Relaxed structures from a DFT study of C substituting for Si at the coincidence interface of Si-terminated CoSi2(111) with N-terminated wurtzite AlN(000-1)

They can include metastable forms and reference structures, such as a clean host or a free molecule. Learned potentials proposed many of the starting structures, and made any amorphous part.

A periodic cell (Al52CCo36N52Si71), relaxed in r2SCAN with the first 53 atoms held:
212
Lattice="11.2757 0 0 -5.6379 9.765 0 -1.1469 0.1713 22.6088" pbc="T T T"
Co 1.336 0.037 0.411
Co 5.09 0.062 0.425
Co 3.143 3.246 0.444
Co -0.554 3.274 0.433
Co -2.417 6.636 0.377
Co 5.113 6.554 0.401
Co 3.284 9.759 0.373
Co 6.971 3.286 0.582
Si -0.534 5.492 1.172
Si 3.195 5.456 1.185
Si 1.358 8.713 1.197
Si 5.07 2.213 1.343
Si 8.859 2.172 1.307
Si 6.989 5.485 1.274
Si 5.119 8.709 1.316
Si -2.42 8.757 1.317
Si 1.305 2.182 1.351
N 0.176 6.709 19.482
N 4.488 2.232 19.63
N 7.559 2.936 19.614
N -0.649 3.712 19.625
N 2.351 4.533 19.625
N 5.415 5.24 19.62
N -2.798 5.924 19.609
N 3.19 7.514 19.621
N -2.012 8.928 19.637
N 0.988 9.7 19.614
N 9.715 0.719 19.677
N 1.488 1.466 19.693
N -5.023 8.213 19.681
Al 6.229 1.706 20.177
Al 4.09 4 20.186
Al 7.144 4.7 20.184
Al -1.04 5.482 20.207
Al 1.856 6.281 20.202
Al -0.272 8.388 20.196
Al 3.259 0.918 20.273
Al -1.973 2.517 20.271
Al 1.117 3.248 20.291
Al 4.889 6.96 20.266
Al -3.301 7.631 20.295
Al 2.716 9.279 20.291
Al 0.179 0.21 20.4
Si 0.177 4.501 22.486
Si -5.459 7.832 22.547
Si 2.111 7.807 22.468
Si -1.71 7.852 22.473
Si -1.66 1.294 22.553
Si 2.057 1.276 22.568
Si 5.848 1.311 22.583
Si 3.943 4.515 22.59
Si -3.594 4.557 22.588
Co 0.189 6.721 22.59
Si 5.083 6.542 2.749
Si -2.42 6.571 2.743
Si 1.353 6.556 2.714
Si 1.339 0.024 2.802
Si 5.082 0.035 2.784
Si -0.527 3.258 2.772
Si 3.204 3.272 2.8
Si 6.955 3.275 2.841
Si 3.237 9.769 2.752
Co -0.497 5.47 3.427
Co 8.862 2.155 3.539
Co 3.185 5.469 3.504
Co 6.961 5.49 3.523
Co 1.339 8.7 3.485
Co 1.342 2.188 3.627
Co 5.072 2.178 3.623
Co -2.425 8.711 3.607
Co 5.096 8.685 3.586
Si -2.397 4.377 4.118
Si 6.971 1.082 4.345
Si 5.071 4.383 4.3
Si -0.533 7.614 4.318
Si -0.537 1.083 4.363
Si 1.339 4.359 4.355
Si -4.309 7.641 4.393
Si 3.206 7.63 4.378
Si 3.198 1.092 4.454
Si -0.508 5.431 5.713
Si 8.86 2.099 5.785
Si 3.16 5.473 5.827
Si 6.926 5.493 5.766
Si 1.327 8.693 5.795
Si 5.076 2.147 5.88
Si 1.347 2.154 5.911
Si -2.434 8.697 5.888
Si 5.092 8.699 5.878
Co -2.428 4.343 6.334
Co 5.086 4.413 6.624
Co -0.562 1.063 6.695
Co -0.489 7.529 6.656
Co 3.191 1.049 6.846
Co 7.01 1.063 6.761
Co 1.32 4.409 6.779
Co -4.315 7.632 6.828
Co 3.16 7.66 6.782
Si -0.596 3.26 7.11
Si 7.026 3.284 7.054
Si -2.426 6.444 7.077
Si 5.008 6.564 7.218
Si 3.217 3.249 7.284
Si -0.539 9.721 7.302
Si 3.248 9.777 7.434
Si 1.341 6.537 7.512
Si 1.291 0.064 7.658
Si -2.446 4.284 8.583
Si 5.285 3.624 8.748
C 2.629 7.514 8.651
Si -1.08 7.518 8.853
Si 6.928 0.469 9.001
Si -0.563 1.288 8.952
Si 1.772 4.388 9.04
Si -4.873 7.827 9.078
Co 7.277 2.714 9.227
Co 5.519 5.747 9.226
Co -0.367 3.662 9.273
Co -3.038 6.397 9.252
Co 3.466 2.598 9.432
Co -1.1 9.671 9.47
Co 2.601 8.703 10.041
Co 2.261 6.338 10.15
Co 0.79 0.082 10.237
Si 9.194 2.477 10.277
Si 7.101 4.728 10.315
Si -1.084 5.518 10.264
Si 5.554 1.788 10.352
Si 1.195 2.515 10.4
Si 3.832 4.615 10.38
Si 4.435 7.198 10.431
Si -3.036 8.284 10.44
Si 0.414 8.388 10.485
Si 2.908 0.858 10.613
N 6.082 1.767 12.133
N 9.257 2.459 12.079
N 7.113 4.755 12.131
N -1.093 5.496 12.089
N 0.215 0.221 12.232
N 1.088 3.115 12.16
N 4.047 4.129 12.157
N 1.92 6.222 12.238
N 4.922 7.077 12.188
N -3.183 7.818 12.205
N -0.135 8.466 12.212
N 2.756 9.28 12.182
N 3.186 0.985 12.385
Al -0.662 3.692 12.642
Al 9.742 0.668 12.671
Al 7.497 2.963 12.668
Al 5.373 5.326 12.747
Al -2.83 6.02 12.68
Al -5 8.287 12.739
Al 4.42 2.337 12.805
Al 2.295 4.503 12.755
Al 0.238 6.702 12.773
Al 3.142 7.547 12.759
Al -1.878 9.017 12.84
Al 1.094 9.805 12.766
Al 1.433 1.414 12.912
N 9.731 0.732 14.618
N 7.543 2.975 14.582
N -0.684 3.72 14.564
N 5.386 5.254 14.639
N -2.852 5.983 14.587
N 4.497 2.274 14.685
N 2.332 4.464 14.657
N 0.171 6.728 14.658
N 3.214 7.507 14.671
N -5.004 8.229 14.655
N -1.958 8.992 14.703
N 1.038 9.778 14.658
N 1.469 1.47 14.764
Al 6.239 1.752 15.247
Al -1.985 2.469 15.199
Al 7.125 4.733 15.207
Al -1.128 5.459 15.197
Al 1.927 6.236 15.215
Al 4.951 7.01 15.246
Al -3.281 7.729 15.244
Al 2.788 9.266 15.229
Al 0.163 0.208 15.274
Al 3.216 0.983 15.286
Al 1.034 3.229 15.267
Al 4.071 4.016 15.265
Al -0.232 8.493 15.251
N 6.241 1.732 17.143
N -1.98 2.471 17.113
N 7.127 4.719 17.114
N -1.123 5.45 17.083
N 1.928 6.238 17.103
N 4.952 6.994 17.147
N -3.293 7.713 17.142
N -0.258 8.485 17.124
N 2.777 9.258 17.135
N 0.173 0.21 17.176
N 3.212 0.965 17.177
N 1.051 3.228 17.159
N 4.083 3.997 17.157
Al 0.18 6.718 17.63
Al 4.501 2.232 17.735
Al 7.565 2.964 17.714
Al -0.681 3.717 17.727
Al 2.34 4.503 17.729
Al 5.398 5.246 17.722
Al -2.834 5.963 17.712
Al 3.208 7.504 17.716
Al -1.996 8.963 17.735
Al 1.036 9.728 17.719
Al 9.721 0.721 17.765
Al 1.472 1.466 17.774
Al -5.022 8.231 17.773

A periodic cell (Al52CCo36N52Si71), relaxed in r2SCAN with the first 53 atoms held:
212
Lattice="11.2757 0 0 -5.6379 9.765 0 -1.1469 0.1713 22.6088" pbc="T T T"
Co 1.336 0.037 0.411
Co 5.09 0.062 0.425
Co 3.143 3.246 0.444
Co -0.554 3.274 0.433
Co -2.417 6.636 0.377
Co 5.113 6.554 0.401
Co 3.284 9.759 0.373
Co 6.971 3.286 0.582
Si -0.534 5.492 1.172
Si 3.195 5.456 1.185
Si 1.358 8.713 1.197
Si 5.07 2.213 1.343
Si 8.859 2.172 1.307
Si 6.989 5.485 1.274
Si 5.119 8.709 1.316
Si -2.42 8.757 1.317
Si 1.305 2.182 1.351
N 0.176 6.709 19.482
N 4.488 2.232 19.63
N 7.559 2.936 19.614
N -0.649 3.712 19.625
N 2.351 4.533 19.625
N 5.415 5.24 19.62
N -2.798 5.924 19.609
N 3.19 7.514 19.621
N -2.012 8.928 19.637
N 0.988 9.7 19.614
N 9.715 0.719 19.677
N 1.488 1.466 19.693
N -5.023 8.213 19.681
Al 6.229 1.706 20.177
Al 4.09 4 20.186
Al 7.144 4.7 20.184
Al -1.04 5.482 20.207
Al 1.856 6.281 20.202
Al -0.272 8.388 20.196
Al 3.259 0.918 20.273
Al -1.973 2.517 20.271
Al 1.117 3.248 20.291
Al 4.889 6.96 20.266
Al -3.301 7.631 20.295
Al 2.716 9.279 20.291
Al 0.179 0.21 20.4
Si 0.177 4.501 22.486
Si -5.459 7.832 22.547
Si 2.111 7.807 22.468
Si -1.71 7.852 22.473
Si -1.66 1.294 22.553
Si 2.057 1.276 22.568
Si 5.848 1.311 22.583
Si 3.943 4.515 22.59
Si -3.594 4.557 22.588
Co 0.189 6.721 22.59
Si 1.35 6.546 2.716
Si -2.43 6.565 2.747
Si -0.534 3.239 2.78
Si 3.192 3.24 2.808
Si 5.095 6.551 2.756
Si -4.311 9.781 2.797
Si -0.558 9.782 2.791
Si 3.244 9.766 2.76
Si 6.963 3.25 2.852
Co -0.511 5.457 3.411
Co 3.195 5.46 3.444
Co 6.966 5.477 3.524
Co 1.354 8.69 3.488
Co 1.321 2.149 3.649
Co 5.066 2.146 3.626
Co 8.872 2.137 3.565
Co -2.452 8.709 3.612
Co 5.1 8.698 3.621
Si -2.403 4.367 4.153
Si 5.069 4.373 4.247
Si 1.342 4.355 4.296
Si -0.538 7.614 4.265
Si 6.979 1.068 4.379
Si -4.324 7.619 4.428
Si 3.222 7.598 4.376
Si -0.546 1.063 4.472
Si 3.184 1.078 4.492
Si -0.508 5.438 5.702
Si 8.866 2.102 5.827
Si 3.189 5.428 5.756
Si 6.914 5.46 5.785
Si 1.371 8.66 5.824
Si 5.056 2.103 5.902
Si -2.495 8.691 5.924
Si 1.327 2.103 5.968
Si 5.086 8.68 5.957
Co -2.428 4.341 6.378
Co 5.047 4.333 6.524
Co -0.524 7.575 6.534
Co 1.342 4.372 6.596
Co 3.202 7.527 6.71
Co 7.037 1.053 6.774
Co 3.167 1.039 6.925
Co -0.612 1.067 6.922
Co -4.357 7.551 6.868
Si -0.564 3.345 7.132
Si 6.977 3.298 7.059
Si -2.383 6.445 7.107
Si -0.534 9.698 7.273
Si 3.179 3.271 7.356
Si 5.003 6.371 7.466
Si 1.261 6.499 7.454
Si 3.166 9.585 7.62
Si -4.356 9.727 7.754
Si -2.455 4.225 8.676
Si 5.19 4.043 8.763
Si -0.753 7.448 8.825
Si 1.388 4.377 8.904
Si 6.866 0.65 9.001
Si 3.109 7.237 8.974
Si -4.639 7.445 9.107
Si -0.795 0.848 9.194
Co 7.087 2.895 9.232
Co -0.589 3.148 9.311
Co -2.687 6.358 9.304
Co -1.041 9.691 9.444
Co 3.42 2.961 9.646
Co 1.153 6.524 9.855
Co 4.887 5.902 9.957
Co 2.822 9.239 10.141
Si -0.834 5.344 10.245
Co -4.75 9.633 10.201
Si 5.424 1.92 10.34
Si 8.89 2.196 10.325
Si 7.009 4.961 10.256
Si 1.211 2.506 10.406
Si -2.846 8.283 10.413
Si 4.819 8.173 10.467
Si 0.496 8.569 10.519
Si 2.987 0.931 10.575
C 4.05 4.325 10.704
N 4.947 7.171 12.035
N 6.053 1.823 12.129
N 9.166 2.431 12.114
N 1.068 3.111 12.144
N 4.072 4.135 12.134
N 7.113 4.838 12.097
N -1.058 5.428 12.082
N 1.894 6.245 12.135
N -3.099 7.837 12.201
N -0.107 8.546 12.241
N 2.761 9.298 12.236
N 0.217 0.23 12.277
N 3.199 1.003 12.379
Al -0.703 3.649 12.639
Al -2.776 6.024 12.646
Al 9.741 0.691 12.737
Al 7.449 3.037 12.666
Al 2.263 4.534 12.665
Al 5.386 5.403 12.673
Al 0.237 6.726 12.707
Al 3.126 7.526 12.684
Al 6.732 0.108 12.801
Al -4.905 8.31 12.755
Al 1.455 1.427 12.909
Al 4.416 2.33 12.853
Al -1.842 9.055 12.858
N 7.527 3.009 14.586
N -0.689 3.71 14.564
N 2.336 4.479 14.592
N 5.378 5.289 14.582
N -2.838 5.995 14.569
N 0.169 6.745 14.624
N 3.225 7.508 14.615
N 9.736 0.743 14.653
N 4.495 2.294 14.711
N -4.986 8.233 14.652
N -1.95 9.016 14.717
N 1.049 9.809 14.681
N 1.481 1.482 14.761
Al -1.998 2.486 15.208
Al 1.04 3.244 15.247
Al 4.066 4.05 15.247
Al 7.12 4.766 15.189
Al -1.118 5.467 15.176
Al 1.924 6.246 15.175
Al 4.952 7.025 15.233
Al -3.259 7.733 15.244
Al -0.221 8.502 15.245
Al 2.794 9.264 15.225
Al 0.176 0.22 15.276
Al 3.219 0.997 15.305
Al 6.242 1.78 15.267
N -1.984 2.479 17.119
N 1.056 3.239 17.146
N 4.082 4.015 17.143
N 7.123 4.735 17.103
N -1.119 5.456 17.071
N 1.931 6.244 17.077
N 4.952 7.004 17.135
N -3.288 7.719 17.141
N -0.253 8.49 17.121
N 2.78 9.255 17.131
N 0.179 0.217 17.176
N 3.214 0.974 17.188
N 6.242 1.743 17.155
Al 0.183 6.722 17.624
Al 4.502 2.246 17.735
Al 7.564 2.978 17.716
Al -0.678 3.725 17.722
Al 2.34 4.513 17.724
Al 5.398 5.258 17.721
Al -2.83 5.968 17.708
Al 3.208 7.505 17.714
Al -1.99 8.969 17.736
Al 1.039 9.733 17.717
Al 9.722 0.725 17.762
Al 1.474 1.476 17.775
Al -5.018 8.236 17.772

A periodic cell (Al52CCo36N52Si71), relaxed in r2SCAN with the first 53 atoms held:
212
Lattice="11.2757 0 0 -5.6379 9.765 0 -1.1469 0.1713 22.6088" pbc="T T T"
Co 1.336 0.037 0.411
Co 5.09 0.062 0.425
Co 3.143 3.246 0.444
Co -0.554 3.274 0.433
Co -2.417 6.636 0.377
Co 5.113 6.554 0.401
Co 3.284 9.759 0.373
Co 6.971 3.286 0.582
Si -0.534 5.492 1.172
Si 3.195 5.456 1.185
Si 1.358 8.713 1.197
Si 5.07 2.213 1.343
Si 8.859 2.172 1.307
Si 6.989 5.485 1.274
Si 5.119 8.709 1.316
Si -2.42 8.757 1.317
Si 1.305 2.182 1.351
N 0.176 6.709 19.482
N 4.488 2.232 19.63
N 7.559 2.936 19.614
N -0.649 3.712 19.625
N 2.351 4.533 19.625
N 5.415 5.24 19.62
N -2.798 5.924 19.609
N 3.19 7.514 19.621
N -2.012 8.928 19.637
N 0.988 9.7 19.614
N 9.715 0.719 19.677
N 1.488 1.466 19.693
N -5.023 8.213 19.681
Al 6.229 1.706 20.177
Al 4.09 4 20.186
Al 7.144 4.7 20.184
Al -1.04 5.482 20.207
Al 1.856 6.281 20.202
Al -0.272 8.388 20.196
Al 3.259 0.918 20.273
Al -1.973 2.517 20.271
Al 1.117 3.248 20.291
Al 4.889 6.96 20.266
Al -3.301 7.631 20.295
Al 2.716 9.279 20.291
Al 0.179 0.21 20.4
Si 0.177 4.501 22.486
Si -5.459 7.832 22.547
Si 2.111 7.807 22.468
Si -1.71 7.852 22.473
Si -1.66 1.294 22.553
Si 2.057 1.276 22.568
Si 5.848 1.311 22.583
Si 3.943 4.515 22.59
Si -3.594 4.557 22.588
Co 0.189 6.721 22.59
Si 1.345 6.553 2.727
Si 1.337 0.029 2.796
Si 5.085 0.04 2.778
Si -0.536 3.257 2.782
Si 3.196 3.252 2.806
Si -2.421 6.565 2.754
Si 5.092 6.554 2.759
Si 3.23 9.784 2.753
Si 6.967 3.266 2.854
Co -0.507 5.464 3.446
Co 3.193 5.459 3.453
Co 6.963 5.478 3.529
Co 1.336 8.71 3.477
Co 1.323 2.166 3.648
Co 5.073 2.17 3.639
Co 8.87 2.155 3.58
Co -2.422 8.723 3.586
Co 5.09 8.723 3.594
Si -2.405 4.376 4.197
Si 1.344 4.356 4.338
Si 5.07 4.38 4.302
Si -0.534 7.629 4.308
Si 3.201 7.619 4.321
Si 6.98 1.087 4.385
Si -4.307 7.646 4.353
Si -0.545 1.095 4.452
Si 3.192 1.092 4.482
Si 8.874 2.141 5.846
Si -0.486 5.47 5.751
Si 3.184 5.451 5.752
Si 6.946 5.502 5.782
Si 1.339 8.706 5.801
Si 5.07 2.139 5.908
Si -2.419 8.712 5.876
Si 5.067 8.756 5.9
Si 1.333 2.116 5.955
Co -2.412 4.4 6.445
Co 5.053 4.394 6.628
Co -0.499 7.604 6.621
Co 3.16 7.59 6.614
Co 1.379 4.372 6.688
Co -4.319 7.689 6.698
Co 7.038 1.08 6.809
Co 3.172 1.032 6.908
Co -0.588 1.094 6.95
Si 7.006 3.329 7.084
Si -0.565 3.351 7.153
Si -2.427 6.523 7.159
Si 5.06 6.566 7.161
Si 3.202 3.215 7.374
Si -0.543 9.743 7.37
Si 1.298 6.508 7.474
Si 3.198 9.603 7.57
Si -4.325 9.761 7.776
Si -2.391 4.185 8.744
Si 5.214 3.715 8.782
Si 3.2 7.246 8.864
Si -0.718 7.446 8.88
Si 6.951 0.553 9.014
Si 1.369 4.341 8.965
Si -4.518 7.428 8.966
Si -0.787 0.73 9.223
Co 7.176 2.776 9.234
Co -0.484 3.091 9.337
Co 5.039 5.897 9.274
Co -2.583 6.323 9.377
Co 3.517 2.264 9.515
Co -1.111 9.707 9.57
Co 1.372 6.424 10.043
Co 2.872 9.084 10.138
Si 6.994 4.922 10.175
Si 8.98 2.174 10.336
Si 3.584 4.407 10.334
Si -0.731 5.294 10.27
Co -4.705 9.623 10.257
Si 5.573 1.828 10.396
Si 1.365 2.283 10.378
Si -2.868 8.326 10.439
Si 4.915 7.854 10.478
Si 0.551 8.529 10.531
C 2.877 0.711 10.714
N 7.071 4.812 12.036
N 9.186 2.402 12.118
N 1.123 3.04 12.107
N 3.968 4.128 12.118
N -1.032 5.39 12.09
N 3.174 0.919 12.216
N 6.074 1.782 12.156
N 1.9 6.228 12.179
N 4.966 7.172 12.172
N -3.102 7.814 12.194
N -0.088 8.509 12.241
N 2.77 9.273 12.238
N 0.232 0.207 12.275
Al 7.459 3.023 12.649
Al -0.662 3.594 12.62
Al 5.332 5.36 12.64
Al -2.792 5.988 12.605
Al 9.759 0.651 12.735
Al 4.364 2.32 12.741
Al 2.24 4.499 12.746
Al 0.234 6.702 12.743
Al 3.152 7.522 12.725
Al -4.913 8.295 12.794
Al -1.83 9.021 12.837
Al 1.112 9.837 12.821
Al 1.472 1.378 12.905
N -2.842 5.972 14.542
N 4.468 2.261 14.635
N 7.527 2.995 14.57
N -0.678 3.682 14.551
N 2.31 4.467 14.64
N 5.369 5.256 14.568
N 0.164 6.729 14.643
N 3.214 7.491 14.648
N 9.742 0.72 14.654
N -4.975 8.222 14.684
N -1.945 9.006 14.695
N 1.052 9.789 14.691
N 1.495 1.458 14.754
Al 6.225 1.769 15.234
Al -1.999 2.466 15.197
Al 4.061 4.017 15.224
Al 7.112 4.75 15.175
Al -1.124 5.44 15.167
Al 1.917 6.236 15.207
Al 4.954 6.999 15.227
Al -3.251 7.713 15.239
Al -0.223 8.491 15.249
Al 2.797 9.25 15.24
Al 0.182 0.202 15.285
Al 3.225 0.979 15.306
Al 1.034 3.214 15.262
N 6.234 1.738 17.134
N -1.988 2.469 17.113
N 4.082 3.995 17.129
N 7.121 4.726 17.094
N -1.122 5.442 17.065
N 1.927 6.236 17.097
N 4.952 6.99 17.134
N -3.28 7.707 17.138
N -0.256 8.482 17.122
N 2.78 9.249 17.14
N 0.18 0.209 17.182
N 3.217 0.963 17.186
N 1.052 3.221 17.155
Al 0.178 6.712 17.626
Al 4.501 2.237 17.736
Al 7.559 2.97 17.708
Al -0.682 3.713 17.723
Al 2.34 4.5 17.722
Al 5.395 5.245 17.715
Al -2.831 5.956 17.707
Al 3.21 7.497 17.716
Al -1.99 8.959 17.739
Al 1.036 9.729 17.714
Al 9.722 0.719 17.764
Al 1.474 1.464 17.781
Al -5.016 8.224 17.767

A periodic cell (Al52CCo36N52Si71), relaxed in r2SCAN with the first 53 atoms held:
212
Lattice="11.2757 0 0 -5.6379 9.765 0 -1.1469 0.1713 22.6088" pbc="T T T"
Co 1.336 0.037 0.411
Co 5.09 0.062 0.425
Co 3.143 3.246 0.444
Co -0.554 3.274 0.433
Co -2.417 6.636 0.377
Co 5.113 6.554 0.401
Co 3.284 9.759 0.373
Co 6.971 3.286 0.582
Si -0.534 5.492 1.172
Si 3.195 5.456 1.185
Si 1.358 8.713 1.197
Si 5.07 2.213 1.343
Si 8.859 2.172 1.307
Si 6.989 5.485 1.274
Si 5.119 8.709 1.316
Si -2.42 8.757 1.317
Si 1.305 2.182 1.351
N 0.176 6.709 19.482
N 4.488 2.232 19.63
N 7.559 2.936 19.614
N -0.649 3.712 19.625
N 2.351 4.533 19.625
N 5.415 5.24 19.62
N -2.798 5.924 19.609
N 3.19 7.514 19.621
N -2.012 8.928 19.637
N 0.988 9.7 19.614
N 9.715 0.719 19.677
N 1.488 1.466 19.693
N -5.023 8.213 19.681
Al 6.229 1.706 20.177
Al 4.09 4 20.186
Al 7.144 4.7 20.184
Al -1.04 5.482 20.207
Al 1.856 6.281 20.202
Al -0.272 8.388 20.196
Al 3.259 0.918 20.273
Al -1.973 2.517 20.271
Al 1.117 3.248 20.291
Al 4.889 6.96 20.266
Al -3.301 7.631 20.295
Al 2.716 9.279 20.291
Al 0.179 0.21 20.4
Si 0.177 4.501 22.486
Si -5.459 7.832 22.547
Si 2.111 7.807 22.468
Si -1.71 7.852 22.473
Si -1.66 1.294 22.553
Si 2.057 1.276 22.568
Si 5.848 1.311 22.583
Si 3.943 4.515 22.59
Si -3.594 4.557 22.588
Co 0.189 6.721 22.59
Si 8.864 0.034 2.743
Si -2.421 6.578 2.747
Si 1.342 6.564 2.717
Si 5.093 6.568 2.744
Si 1.325 0.028 2.769
Si 5.102 0.048 2.758
Si -0.537 3.274 2.776
Si 3.201 3.287 2.778
Si 6.98 3.295 2.859
Co -0.516 5.476 3.442
Co 3.199 5.475 3.444
Co 6.968 5.52 3.547
Co 1.335 8.727 3.475
Co 1.336 2.173 3.626
Co 5.079 2.191 3.634
Co 8.88 2.172 3.6
Co -2.416 8.741 3.58
Co 5.081 8.73 3.579
Si -2.401 4.388 4.204
Si 3.207 1.118 4.298
Si 1.337 4.383 4.294
Si 5.076 4.413 4.272
Si -0.522 7.63 4.28
Si 3.179 7.627 4.306
Si -0.542 1.115 4.405
Si 7.001 1.101 4.361
Si -4.311 7.692 4.365
Si 3.187 5.479 5.741
Si -0.486 5.492 5.751
Si 6.946 5.538 5.778
Si 1.319 8.727 5.805
Si -2.405 8.767 5.828
Si 4.955 8.781 5.828
Si 1.337 2.119 5.891
Si 8.899 2.138 5.888
Si 5.148 2.226 5.853
Co -2.427 4.468 6.471
Co 1.393 4.359 6.601
Co 5.073 4.443 6.618
Co -0.533 7.647 6.593
Co 3.142 7.612 6.601
Co 6.995 1.113 6.807
Co -4.361 8.154 6.83
Co -0.431 1.033 6.974
Si -0.548 3.357 7.145
Si 7.021 3.353 7.113
Si -2.509 6.636 7.15
Si 5.097 6.658 7.153
Si 4.95 0.083 7.307
Co 2.539 0.671 7.314
Si 3.171 3.087 7.279
Si 1.296 6.481 7.427
Si 3.189 9.634 7.572
C -4.428 9.46 8.262
Si 5.186 3.722 8.788
Si -2.411 4.093 8.763
Si 3.187 7.239 8.846
Si 1.435 4.211 8.888
Si -0.688 7.313 8.866
Si -4.5 7.406 8.948
Si 6.897 0.512 9.027
Si -0.784 0.723 9.23
Co 7.125 2.738 9.242
Co 5.074 5.901 9.231
Co -0.521 3.033 9.31
Co -2.589 6.229 9.336
Co 3.391 2.52 9.426
Co -0.982 9.541 9.482
Co 1.463 6.268 10.063
Co 2.922 9.097 10.134
Si 6.989 4.88 10.193
Co -4.765 9.468 10.2
Si 8.937 2.11 10.342
Si 3.557 4.57 10.35
Si -0.728 5.214 10.269
Si 5.443 1.784 10.357
Si 1.231 2.327 10.417
Si 4.907 7.748 10.496
Si -2.835 8.101 10.485
Si 0.634 8.399 10.517
Si 2.972 0.716 10.609
N 6.036 1.751 12.134
N 9.17 2.363 12.123
N 3.963 4.122 12.129
N 7.058 4.771 12.052
N -1.036 5.347 12.095
N 1.086 3.024 12.152
N 1.901 6.187 12.198
N 4.958 7.129 12.199
N -0.078 8.45 12.22
N 2.764 9.241 12.231
N 0.238 0.162 12.273
N -3.103 7.741 12.254
N 3.203 0.912 12.392
Al 7.434 2.975 12.643
Al -2.795 5.924 12.638
Al 9.759 0.615 12.733
Al -0.689 3.564 12.651
Al 5.328 5.324 12.675
Al 3.146 7.493 12.742
Al 4.378 2.32 12.803
Al 2.237 4.462 12.771
Al 0.227 6.657 12.753
Al -4.916 8.255 12.811
Al 1.092 9.808 12.799
Al 1.463 1.352 12.932
Al -1.821 8.973 12.865
N 7.521 2.964 14.57
N -0.689 3.657 14.573
N 5.367 5.235 14.594
N -2.844 5.932 14.568
N 9.739 0.694 14.653
N 4.481 2.259 14.684
N 2.307 4.44 14.661
N 0.162 6.698 14.651
N 3.208 7.469 14.657
N -4.978 8.198 14.699
N -1.941 8.963 14.723
N 1.044 9.765 14.679
N 1.48 1.436 14.778
Al 6.227 1.744 15.248
Al -2.007 2.439 15.203
Al 7.108 4.717 15.19
Al -1.127 5.414 15.186
Al 1.913 6.212 15.218
Al 4.951 6.98 15.239
Al 2.789 9.231 15.239
Al 0.175 0.178 15.299
Al 3.224 0.955 15.3
Al 1.026 3.191 15.278
Al 4.06 4.004 15.254
Al -3.253 7.682 15.251
Al -0.22 8.463 15.26
N 6.237 1.721 17.144
N -1.99 2.454 17.117
N 4.079 3.987 17.149
N 7.119 4.709 17.104
N -1.123 5.429 17.078
N 1.925 6.224 17.104
N 4.949 6.978 17.143
N -3.283 7.691 17.148
N -0.252 8.468 17.13
N 2.777 9.238 17.14
N 0.176 0.195 17.192
N 3.216 0.949 17.186
N 1.049 3.209 17.166
Al 0.177 6.7 17.631
Al 4.5 2.224 17.736
Al 7.558 2.956 17.714
Al -0.685 3.7 17.728
Al 2.337 4.489 17.729
Al 5.394 5.235 17.722
Al -2.833 5.943 17.712
Al 3.208 7.487 17.719
Al -1.991 8.947 17.738
Al 1.036 9.717 17.719
Al 9.719 0.707 17.767
Al 1.475 1.451 17.781
Al -5.018 8.212 17.771
